DFT results

We ran HSE06 on Al_In with added H near the a-Al₂O₃/a-In₃GaZn₂O₈ interface (6.6 Å into the amorphous In3GaZn2O8 from interface 1) (remark: one site in one model; includes a wider rearrangement of the stack; not checked against measurements) and found that its EB, positive when bound, relative to interstitial H 5.3 Å deep in amorphous In₃GaZn₂O₈, EF = E_VBM of amorphous In₃GaZn₂O₈ is 1.07 eV.